According to PET-MAD-S 1.6 (machine-learned potential), a sheet of ScTeCl (+1% biaxial strain in its plane) has an elastic strain energy of 1.392 meV per atom and an average in-plane stress σ2D (+ tensile, − compressive) of 0.485 N/m.

At the GFN1-xTB (tight binding) level, Si2CGe in P3m1 (+1% biaxial strain in the (0001) plane) shows a mean atomic volume of 16.8 Å^3/atom.